Simulation summary

## Al6TbLa2 (P6/mmm)
r2SCAN results
energy above competing phases: 27 meV/atom
states at Fermi level: 0.38 per eV per atom

## RbGeBr3 (Cc)
r²SCAN+rVV10 results
energy above competing phases: 11 meV/atom

## CdMgSiSe4 (I-4)
r²SCAN+rVV10 results
energy above competing phases: 44 meV/atom

## Cu4Pt4Th3 (Immm)
r2SCAN results
energy above competing phases: 46 meV/atom
states at Fermi level: 0.51 per eV per atom

## AuBi (R-3m)
r²SCAN+rVV10 results
energy above competing phases: 30 meV/atom
states at Fermi level: 0.45 per eV per atom

## In12Mg11Y10O44 (P-1)
r2SCAN results
energy above competing phases: 50 meV/atom

## PtCa4O6 (C2/m)
r2SCAN results
energy above competing phases: 27 meV/atom

## PtCa (Pm-3m)
r²SCAN+rVV10 results
energy above competing phases: 33 meV/atom
states at Fermi level: 0.24 per eV per atom